{"compound": "CaCuRhO4", "space_group": "Imma", "system": "(110) surface, ending in 2 O over CuRh", "method": "r2SCAN meta-GGA", "WF [eV]": 5.8}